First-principles data

crystal & space group & case & functional & result \\
\hline
NaLu(CO₃)₂ & C2/c, No. 15 & - & r2SCAN shifted to the HSE06 gap & onset of direct absorption at 1 per μm 6.98 eV; theoretical onset above band gap 0.30 eV; onset of direct absorption at 10 per μm 7.47 eV; direct absorption at 589 nm 0.00 per μm; efficiency of an ideal solar cell 0.5 μm thick by direct absorption 0.0 % \\
C10H16Br6In2P2 & Pm & - & r2SCAN+rVV10 & bulk modulus 9 GPa \\
K₆BaI₈ & Fm3̄m, No. 225 & - & r2SCAN+rVV10 & field gradient Vzz (K) 0.039 ×10²¹ V/m²; field gradient's asymmetry (K) 0.24; quadrupole coupling size (K) 0.057 MHz; highest NQR line (K) 0.029 MHz; field gradient Vzz (Ba) 0.00 ×10²¹ V/m² \\
SrMg6Cu6 & Immm & - & r²SCAN & energy of formation -0.04 eV per atom \\
Yb₃Cu₂O₄Br₂ & I4/mmm, No. 139 & - & r2SCAN+rVV10 & mean Bader basin volume (Yb) 14.2 Å³; mean Bader basin volume (Cu) 10.2 Å³; mean Bader basin volume (O) 11.1 Å³; mean Bader basin volume (Br) 31.9 Å³ \\
VNiSi & Pnma & - & r²SCAN & electrons per atom (filled shells, V 3d) 4.0; band centre from the Fermi level (filled shells, V 3d) -1.93 eV; electrons per atom (filled shells, Ni 3d) 8.9; band centre from the Fermi level (filled shells, Ni 3d) -2.83 eV; electrons per atom (filled shells, Si 3p) 3.2; band centre from the Fermi level (filled shells, Si 3p) -4.14 eV \\
C₁₃H₁₃Cl₄N₂OSb & P1̄, No. 2 & - & r2SCAN+rVV10 & field gradient Vzz (Sb) -13.4 ×10²¹ V/m²; field gradient's asymmetry (Sb) 0.20; quadrupole coupling size (Sb) 176 MHz; highest NQR line (Sb) 52.3 MHz; field gradient Vzz (O) -17.2 ×10²¹ V/m²; field gradient's asymmetry (O) 0.83 \\
Mg₃Rh₂PdIn₃ & P6̄2m, No. 189 & - & r²SCAN & mean Bader charge (Mg) 1.56 e; mean Bader charge (Rh) -1.30 e; mean Bader charge (Pd) -1.99 e; mean Bader charge (In) -0.03 e \\
Sr2Pd2GaAl & Ibam & - & r²SCAN & nearest neighbours (Pd–Al) 2.54 Å; nearest neighbours (Pd–Ga) 2.59 Å; nearest neighbours (Sr–Ga) 3.31 Å \\
Sr₆CaY₂Cu₆Ga₃O₂₁ & Cc, No. 9 & - & r²SCAN & states at the Fermi level per eV per atom of its element (Sr 4d) 0.002; states at the Fermi level per eV per atom of its element (Ca 3d) 0.003; states at the Fermi level per eV per atom of its element (Y 4d) 0.006; states at the Fermi level per eV per atom of its element (Cu 3d) 0.25; states at the Fermi level per eV per atom of its element (Ga 4s) 0.00; states at the Fermi level per eV per atom of its element (Ga 4p) 0.001 \\
antiperovskite Co3SnC & Pm-3m & - & r²SCAN & site moments (Co) 0.97 μB; site moments (C) 0.05 μB \\
Ti₃TaZn & C2/m, No. 12 & - & r²SCAN & net moment 0.00 μB per atom \\
CuPtS2 & Pmna & - & r²SCAN & plasma frequency 2.79 eV; rms Fermi velocity 4.28 ×10⁵ m/s; resistivity times mean free path 28.2 ×10⁻¹⁶ Ω m²; lowest plasma frequency 2.42 eV; highest plasma frequency 3.15 eV; resistivity times mean free path along best axis 22.9 ×10⁻¹⁶ Ω m² \\
NaLiHfF₆ & P3̄1c, No. 163 & - & HSE & theoretical least direct gap 9.95 eV; theoretical band gap with spin-orbit coupling 9.90 eV; theoretical least direct gap with spin-orbit coupling 9.94 eV \\
In₃Te & P4/mmm, No. 123 & - & r2SCAN+rVV10 & unscreened plasma energy of free electrons 5.41 eV; least unscreened plasma energy over polarisations 3.40 eV; lowest plasmon 12.23 eV; plasmonic quality −ε1/ε2 at 633 nm 0.54; sunlight absorbed by an opaque piece 29 %; daylight through a 10 nm film 13 % \\
Mo₅Ge₃C & P6₃/mcm, No. 193 & - & r²SCAN & shear modulus 98.1 GPa; Young's modulus 257 GPa; Poisson ratio 0.31; density 9.34 g/cm³; hydrostatic bulk modulus 226 GPa; universal anisotropy index 0.02 \\
VPt2Au & P4/mmm & - & r²SCAN & log moment slope with log volume 3.53; hydrostatic bulk modulus 194 GPa \\
Fr₃Mn₂Br₈ & R3̄m, No. 166 & - & HSE & theoretical band gap 0.00 eV \\
Cs2NiF6 & Fm-3m & - & HSE & theoretical band gap 4.61 eV \\
Ca₃Pu₂TaN₆ & C2/m, No. 12 & - & r²SCAN & site moments (Pu) 3.93 μB; site moments (Ta) 0.08 μB \\
GaTaBr₆ & C2/m, No. 12 & - & r2SCAN+rVV10 & mean Bader basin volume (Ga) 20.8 Å³; mean Bader basin volume (Ta) 12.3 Å³; mean Bader basin volume (Br) 35.8 Å³ \\
ScRhPdPt & Pmmm, No. 47 & - & r²SCAN & permittivity at 633 nm (ε1) 5.1; permittivity at 633 nm (ε2) 17 \\
Na2AcTcN4 & Pmn21 & - & r²SCAN & electrons per atom (filled shells, Ac 6d) 1.4; band centre from the valence band top (filled shells, Ac 6d) -2.32 eV; electrons per atom (filled shells, Ac 5f) 0.4; band centre from the valence band top (filled shells, Ac 5f) -1.77 eV; electrons per atom (filled shells, Tc 4d) 4.6; band centre from the valence band top (filled shells, Tc 4d) -4.04 eV \\
K₂PtCl₄F₂ & I4/mmm, No. 139 & - & r²SCAN & cohesive energy with spin-orbit coupling 3.26 eV/atom \\
ZnMnSnF₆ & P3̄1c, No. 163 & - & r2SCAN+U & electrons per atom (filled shells, Sn 5p) 0.6; band centre from the valence band top (filled shells, Sn 5p) -5.31 eV; electrons per atom (filled shells, F 2p) 5.7; band centre from the valence band top (filled shells, F 2p) -4.78 eV \\
SrCo4Al8 & I4/mmm & - & r²SCAN & nearest neighbours (Co–Co) 2.49 Å; nearest neighbours (Co–Al) 2.53 Å; nearest neighbours (Sr–Al) 3.04 Å \\
Ca₂NiRhGa & Imm2, No. 44 & - & r²SCAN & width of hyperbolic range 0.00 eV; mean interband ε2 from 800 to 2500 nm 22 \\
Ba₃FeUSe₆ & R3̄c, No. 167 & - & r2SCAN+rVV10 & energy above hull 0.0 meV/atom; cohesive energy 4.92 eV/atom; density 6.23 g/cm³; formation energy with spin-orbit coupling -1.840 eV/atom \\
Sr₂RhCu & Amm2, No. 38 & - & r²SCAN & plasma frequency 2.20 eV; rms Fermi velocity 3.73 ×10⁵ m/s; resistivity times mean free path 42.6 ×10⁻¹⁶ Ω m²; lowest plasma frequency 1.78 eV; highest plasma frequency 2.50 eV; resistivity times mean free path along best axis 31.9 ×10⁻¹⁶ Ω m² \\
ZrRu2Si2 & I4/mmm & 99Ru Mössbauer spectrum & r²SCAN & isomer shift against Ru metal (Ru) -0.25 mm/s; quadrupole coupling (Ru) 0.44 mm/s; field gradient Vzz (Ru) 5.66 ×10²¹ V/m²; field gradient's asymmetry (Ru) 0.00 \\
La₂Sc₂Pt₂O & I4/mmm, No. 139 & - & r²SCAN & mean interband ε2 from 800 to 2500 nm 29 \\
BaEu₂(PO₄)₂ & R3̄m, No. 166 & - & r2SCAN shifted to the HSE06 gap & refractive index at long wavelengths 1.79; electronic permittivity 3.20; refractive index at 589 nm 1.82; birefringence at long wavelengths 0.017; birefringence at 589 nm 0.024; Abbe number 33 \\